Calculated properties

Q: What does r²SCAN+U give for BaMnO2 (space group P3_121, #152)?
A: The net magnetization is 0.00 μB/atom.

Task: estimate the HSE result for FeGaN2 (space group I-42d, #122).
Answer: calculated E_gap 3.14 eV

Task: estimate the r²SCAN result for the (1 0 1) surface of Hf6MnOs5 (space group Immm, #71) (spin polarization neglected).
Answer: vacuum work function 3.96 eV

Q: What does r²SCAN+rVV10 give for TiAl3-type InPd3?
A: The formation enthalpy is -0.51 eV/atom.